DFT results

1. monoclinic ZrO2 [P21/c], Cl on O's site next to Ta on Zr's site, charge -1, spin 1/2, on the O site with 3 Zr at a mean 2.09 Å, about C1 symmetry, nucleus: Zr with 7 O at 2.07 to 2.30 Å, 3.39 Å from the atom with the most spin: DFT-HSE06 (remark: hardly checked against measurements for such a metal; this charge is never the stable one; the isotropic part lacks core polarization) anisotropic component (A∥ − A_iso)/2 of the ⁹¹Zr hyperfine tensor 0.58 MHz